Computed values

With HSE06, we obtain for AlIn₂LiCl₆ (Fm-3m, #225) a calculated E$_{gap}$ of 4.1 eV.